Computed values

We ran r2SCAN+rVV10 on single Cu atom on Se-deficient freestanding monolayer InSe, one Se atom removed from the top surface (relaxed adsorption configuration, approached from below) (remark: this method missed its lab check) and found that its h above the central plane of the sheet is -2.67 Å. When the reaction Si-H + HBr → Si-Br + H2 of one molecule with one Si-H bond in hydrogenated amorphous silicon carbonitride (SiCN:H) with 39% H (modelled as Si36N22C28H54) (lowest found in a search over such bonds) is calculated with r2SCAN on r2SCAN+rVV10 geometries (remark: barely checked against measurements; the glass is a bond-switching model; probably about 0.2 eV too low, to judge by coupled cluster on molecules), the ETS (vs. free gas + empty glass) is 0.63 eV. We ran DFT-PBEsol on m-phase HfO₂ (P21/c) with a titanium content of 12.5% of all cations (fully relaxed, single Hf₂₈Ti₄O₆₄ SQS) (remark: not checked against measurements) and found that its energy above the polar orthorhombic phase (Pca2_1) is -68.1 meV per formula unit. We ran optB88-vdW//rev-vdW-DF2 on CH₃F(ads) → CH₃(ads) + F(ads) on Ni-terminated δ-Ni₂Si(100) (axes b < a < c) (remark: the same calculation in rev-vdW-DF2 missed its lab check) and found that its Ea from the adsorbed reactant is 1.15 eV and its transition-state energy referenced to the vapour-phase reactant is 0.73 eV. When Hf on Ti's site in TiAl3 in I4/mmm (rich limits set by the pure elements or spontaneous vacancies, ignoring other compounds) is calculated with RPBE on r2SCAN geometries (remark: not checked against measurements), the E_sol(Hf), Ti-rich, μ_Hf = E_bulk(Hf) is 0.14 eV and the E_sol(Hf), Al-rich, μ_Hf = E_bulk(Hf) is -1.42 eV. When the isolated neutral Al–Pb diatomic system (lowest state found, classical two-body scattering using the repulsive portion of V(R), COM collision energy) is calculated with scalar-relativistic LDA (remark: not checked against measurements), the diffusion cross-section Q⁽¹⁾ at E = 100 eV is 4.14 Å², the diffusion cross-section Q⁽¹⁾ at E = 300 eV is 2.55 Å², the diffusion cross-section Q⁽¹⁾ at E = 1000 eV is 1.33 Å² and the diffusion cross-section Q⁽¹⁾ at E = 3000 eV is 0.665 Å². When Si substituting for W at the (211) twin boundary in C11b WSi2 (substituting for W 1.1 Å from the boundary plane, one antisite atom per 0.85 nm²) is calculated with DFT (r2SCAN) (remark: not checked against measurements), the bulk-to-segregation-site energy difference for the solute, substitutional in bulk WSi₂ as reference (negative = exothermic segregation) is -2.57 eV. We ran r2SCAN with semicore states on a Ga atom (bonded to 4 O at 1.84 to 1.90 Å) (the lower in coupling of 2 such) in glassy InGaZnO₄ (defect-free, melt-quenched sample 3) (remark: such values missed their lab check; a learned potential made the glass; the sign means little, as η is near 1) and found that its quadrupole interaction constant C_Q of the ⁷¹Ga nucleus is -6.9 MHz.